Calculated properties

TiAl (titanium monoaluminide) [P4/mmm], isolated 0.92 nm thick (111) slab, 4 atomic layers thick, transport along [11-2] at 300 K, indices refer to the four-atom unit cell / RPBE on rescaled r²SCAN geometries (remark: not checked against measurements; functionals differ widely on its moments) / Sharvin conductance per unit width 5.69 G₀/nm / Sharvin conductance per unit area 0.471 ×10¹⁵ S/m² / ratio of ballistic conductance per cross-sectional area to that of the bulk 0.590 / fraction of bulk conductivity at the same constant scattering time 0.413 / majority-spin fraction of the ballistic conductance 57 %
RhAl (rhodium aluminide) [Pm-3m], isolated 0.21 nm thick (110) slab, 1 monolayer, 300 K, transport along [1-10] / r2SCAN (remark: not checked against measurements; magnetic here, unlike the bulk, perhaps spuriously) / ballistic conductance per width G/W at -0.2 eV relative to the Fermi level 3.05 G₀/nm / ballistic conductance per width G/W at -0.1 eV relative to the Fermi level 2.82 G₀/nm / ballistic conductance per width G/W at +0.1 eV relative to the Fermi level 3.02 G₀/nm / ballistic conductance per width G/W at +0.2 eV relative to the Fermi level 3.36 G₀/nm
Rh (metallic rhodium) [Fm-3m], isolated 0.4 nm thick (110) slab, 3-layer slab at 300 K, current in the [001] direction / RPBE on rescaled r²SCAN geometries (remark: not checked against measurements; functionals differ widely on its moments) / ballistic conductance per width G/W at -0.2 eV relative to the Fermi level 6.84 G₀/nm / ballistic conductance per width G/W at -0.1 eV relative to the Fermi level 6.85 G₀/nm / ballistic conductance per width G/W at +0.1 eV relative to the Fermi level 8.75 G₀/nm / ballistic conductance per width G/W at +0.2 eV relative to the Fermi level 10.3 G₀/nm
Ir (iridium) [Fm-3m], isolated 1.35 nm thick (100) slab, 7-layer slab at 300 K, current in the [001] direction / RPBE on rescaled r²SCAN geometries (remark: not checked against measurements) / Sharvin conductance per unit width 30.2 G₀/nm / Sharvin conductance per unit area 1.72 ×10¹⁵ S/m² / ratio of ballistic conductance per cross-sectional area to that of the bulk 0.855 / fraction of bulk conductivity at the same constant scattering time 0.677
RuAl (ruthenium monoaluminide) [Pm-3m], isolated 2.95 nm thick (110) slab, 14-layer slab at 300 K, current in the [001] direction / PBEsol on rescaled r²SCAN geometries (remark: not checked against measurements; functionals differ widely on its moments) / Sharvin conductance per unit width 45.6 G₀/nm / Sharvin conductance per unit area 1.20 ×10¹⁵ S/m² / ratio of ballistic conductance per cross-sectional area to that of the bulk 0.937 / fraction of bulk conductivity at the same constant scattering time 0.795
CoSi (cobalt monosilicide) [P2<sub>1</sub>3], isolated 1.75 nm thick (100) slab, at 300 K, transport along the better-conducting in-plane <100> axis, 32 atomic layers thick, two Co/Si surfaces each cut 1.32 Å above the adjacent Co/Si layer / r2SCAN (remark: not checked against measurements; magnetic here, unlike the bulk, perhaps spuriously; functionals differ widely on its moments) / Sharvin conductance per unit width 4.20 G₀/nm / Sharvin conductance per unit area 0.185 ×10¹⁵ S/m² / ratio of ballistic conductance per cross-sectional area to that of the bulk 2.82 / fraction of bulk conductivity at the same constant scattering time 2.49 / majority-spin fraction of the ballistic conductance 29 %
Au (gold) [Fm-3m], isolated 1.75 nm thick (110) slab, 12-layer slab at 300 K, current in the [001] direction / r2SCAN (remark: not checked against measurements) / ballistic conductance per width G/W at -0.2 eV relative to the Fermi level 16.3 G₀/nm / ballistic conductance per width G/W at -0.1 eV relative to the Fermi level 16.5 G₀/nm / ballistic conductance per width G/W at +0.1 eV relative to the Fermi level 16.8 G₀/nm / ballistic conductance per width G/W at +0.2 eV relative to the Fermi level 17.0 G₀/nm
Cu (copper) [Fm-3m], isolated 1.24 nm thick (111) slab, slab of 6 atomic layers, ordered O adlayer (9 atoms/nm²) on the top surface, 300 K, transport along [1-21] / r2SCAN (remark: not checked against measurements; magnetic here, unlike the bulk, perhaps spuriously; functionals differ widely on its moments) / ballistic conductance per width G/W at -0.2 eV relative to the Fermi level 12.7 G₀/nm / ballistic conductance per width G/W at -0.1 eV relative to the Fermi level 13.4 G₀/nm / ballistic conductance per width G/W at +0.1 eV relative to the Fermi level 12.7 G₀/nm / ballistic conductance per width G/W at +0.2 eV relative to the Fermi level 13.3 G₀/nm